At the mBEEF level, La4InGa3O12 (P-1) shows a calculated bandgap energy of 4.03 eV.